We ran PBEsol on K2PbGeBr6 [R3] (at 6 GPa) and found that its calculated band gap is 2.57 eV.